First-principles data

Calculations on a vacant gallium site (Va_Ga) in wurtzite GaN [P63mc] (charge 0, spin 3/2, about C3v symmetry, nucleus: Ga with 4 N at 1.92 to 1.96 Å, 1.92 Å from the atom with the most spin, mean of 6 alike) with HSE06 yield an e²qQ/h for ⁶⁹Ga of 8.07 MHz, an EFG asymmetry parameter η of 0.81, a spin density integrated over the atom's Voronoi cell of -0.005 electrons, a PAW-sphere s spin population of the atom of -0.005 electrons, a local p-channel spin population (PAW-sphere projection) of -0.008 electrons and an atomic d spin population ρd (PAW sphere) of 0.008 electrons.